cubic RbCuNiF₆ in F-43m, No. 216
functional: r2SCAN+U
net magnetic moment: 0.00 μB/atom

gamma-copper(I) bromide
functional: rev-vdW-DF2
formation energy: -0.24 eV/atom
experimental value: formation enthalpy -104.6 kJ/mol (298 K)

rhombohedral LiYTe₂ in R-3m, No. 166
functional: an optimally tuned hybrid (PBE-based, with a spin-orbit correction)
calculated excess of the least direct gap over the band gap, by the optimally tuned hybrid: 1.28 eV

YHf2TiN4 in P63/mmc
functional: r²SCAN
calculated band gap: 0.00 eV